With HISS, we obtain for Ga_Si near the interface of the Si₃N₄-capped polar faces of Al₀.₂₅Ga₀.₇₅N (4.0 Å inside a-Si₃N₄, from interface 1, the metal face (0001) of Al₀.₂₅Ga₀.₇₅N against Si₃N₄, at a 4-fold N-coordinated site) (remark: one site in one model; its rebonding leaves an atom further out short of a bond; involves a charge at which the stack's own anions bond to each other; the same calculation in HSE06 missed its lab check) an ε(+1/-1) − E_VBM, Al₀.₂₅Ga₀.₇₅N of 1.38 eV.
With ωB97M-V//r²SCAN+rVV10, we obtain for the etch step *Hf + *OH + HF(g) + NH3(g) → *Hf-F + H2O(g) + NH3(g) (HF turning OH into H2O, with NH3 as the proton's relay) on hydroxylated monoclinic HfO₂(001) with a bridging OH coverage of 7.6 per nm² (simulation cell with a 1.06 nm² cross-section parallel to the surface) (remark: not checked against measurements; the product is barely a minimum) a reaction energy from the separated reactants to the adsorbed products, before desorption of -1.48 eV.
Calculations on H loss from Si₂H₆* to give SiH₃SiH₂* and H* on the Si-terminated (112) facet of tetragonal-phase WSi₂ already carrying 6.4 Br adatoms per nm² (1.24 nm² of surface per periodic cell) with optB88-vdW//rev-vdW-DF2 (remark: the same calculation in rev-vdW-DF2 missed its lab check on clean surfaces' barriers; the layer has a lower arrangement that the search missed; the saddle has no imaginary mode on a rigid slab; the surface itself rearranges; the saddle is mainly another motion than the bond's breaking) yield a transition-state energy relative to the gas-phase reactant of 0.70 eV and a change in apparent activation energy relative to the clean surface, both measured from the gas phase of 0.78 eV.
Calculations on acid-promoted Ti-O bond hydrolysis of TiF₃-OSi(OH)₃ by H₃O⁺ in aqueous solution (cluster model of Ti silicate) (hydrolysis reaction, 3 additional explicit waters, etchant concentration 1 mol/L) with r²SCAN-D4/SMD//B3LYP-D4 (remark: this method missed its lab check; the metal has fewer neighbors than in many solids, so may react far more easily than its film; the metal may hold too few waters; ωB97M-V's barriers on metals are below measured ones; forms with a further bridge, which can be much lower, were left out) yield a Gibbs free energy barrier at 25 °C (largest rise from the reactants or any preceding minimum) of 49.9 kJ/mol and a log10 of the Eyring rate constant per bond (s⁻¹) at 25 °C and 1 M etchant of 4.0.
With RPBE//rev-vdW-DF2, we obtain for CHCHC on Si-precovered (14.4 Si/nm²) Ru/Si-terminated CsCl-type RuSi(110) (0.97 nm² of surface per periodic cell) (remark: the same calculation in rev-vdW-DF2 missed its lab check on clean surfaces) a formation energy with CH₄(g) and H₂(g) as reference states of 4.62 eV and a shift in adsorption energy vs. the clean surface (positive if weaker) of -0.31 eV.
With r²SCAN on r²SCAN+rVV10 geometries, we obtain for an F atom (bonded to C; accepting an H bond from O; one of 3 alike) of intact adsorbed hexafluorobutadiene on surface-hydroxylated m-ZrO₂(-111) (4.5 OH_br/nm²) (adsorbed at an areal density of 0.75/nm²) a ground-state partial charge on F from Bader analysis of -0.68 e and a range (max − min) of F 1s shifts over like atoms in the initial-state approximation of 0.79 eV.
With LAK on r²SCAN geometries, we obtain for an In atom (bonded to 6 O; 3.02 Å from the defect) at interstitial H (charge -1; as H on metal; nearest metals Ga at 1.6 Å, Ga at 2.9 Å, In at 2.9 Å, In at 3.0 Å and Ga at 3.2 Å) in amorphous ternary oxide containing indium and gallium in a mole ratio of 3 to 1 (remark: such values missed their lab check, which had only other elements; a learned potential made the glass; usually not the lowest form at this charge) a C_Q (e²qQ/h) of ¹¹⁵In of 343 MHz.
With DFT-PBEsol, we obtain for the band of the antisymmetric Si-O stretch of O bonded to two Si (one mode per cell) at the reacting site before the step O-SiMe3* + HfCl4 → O-HfCl3* + SiMe3Cl (earlier: SiMe3(NMe2) binds at O-H and loses NMe2 as HNMe2) on α-cristobalite SiO2(101) with 4.9 single silanols per nm² (1.6 nm² cell) a mean bond distance of the stretching bonds of 1.637 angstrom.
With r²SCAN on r²SCAN+rVV10 geometries, we obtain for the reaction Si-CH3 + CH3OH → Si-OCH3 + CH4 of one molecule with one Si-CH3 bond in carbon-doped oxide (SiCOH) with one CH3 for every three Si (amorphous Si₃₀C₁₀O₅₅H₃₀ model) (for one 1.84 Å Si–C bond selected for low transition-state energy, attacked Si coordinated by 3 O and 1 C, leaving C by 3 H and 1 Si, at 110°, 111° and 112° to the breaking bond) (remark: the same calculation in r2SCAN+rVV10 missed its lab check on reaction energies; the glass is a bond-switching model) an E_products − E_reactants (free molecule and empty glass as reactants, byproduct removed to the gas phase) of -1.29 eV.
Calculations on H elimination from adsorbed cyclo[C(CHCH₃)CHCHCHCH] to adsorbed cyclo[C(CHCH₂)CHCHCHCH] plus adsorbed H on the Al-terminated Ni₂Al₃(10-11) surface with RPBE//rev-vdW-DF2 (remark: not checked against measurements) yield a reaction energy at infinite separation of the adsorbed species of -0.08 eV.
With HSE06 on r²SCAN geometries, we obtain for an O atom (bonded to 2 Ga and 1 Zn; to 3 Ga and 1 Zn without the defect; 2.84 Å from the defect) at interstitial H (charge -1; as a hydroxyl; nearest metals Ga at 2.5 Å, Zn at 2.6 Å, Zn at 2.7 Å, Ga at 2.7 Å and Ga at 3.6 Å) in amorphous ternary oxide containing gallium and zinc in a mole ratio of 1 to 1 (remark: such values missed their lab check; a learned potential made the glass; metals trap two of the electrons; includes a lasting rearrangement of the glass) a ¹⁷O quadrupole coupling constant (C_Q) of 5.10 MHz.
Calculations on Al on Si's site next to B on Si's site in Si2N2O [Cmc21] (charge +1, spin 3/2, about C1 symmetry, nucleus: Al with 1 O at 1.67 Å and 3 N at 1.79 to 1.90 Å, part of the defect, 1.89 Å from the atom with the most spin) with r²SCAN on HSE06 geometries yield a ²⁷Al quadrupolar coupling constant of -9.43 MHz and a Voronoi spin population of the atom of -0.008 electrons.